## InGaZnO$_4$ with an amorphous structure, Zn atom (with a share of the trapped electrons; neighbours O at 1.94, 2.14 and 2.19 Å; nearest metal In at 2.58 Å; 3.68 Å from the defect) at interstitial H (charge -1; as a hydroxyl; nearest metals Ga at 2.5 Å, Ga at 2.5 Å, Zn at 2.6 Å, Zn at 3.0 Å and In at 3.3 Å)
DFT (r2SCAN) results
remark: such values missed their lab check; a learned potential made the glass; it may ionize in a larger cell; metals trap two of the electrons, and in HSE06 such forms are almost never as stable as charge +1; includes a lasting rearrangement of the glass
nuclear quadrupole coupling constant C_Q of ⁶⁷Zn: -21.5 MHz
EFG asymmetry parameter η: 0.84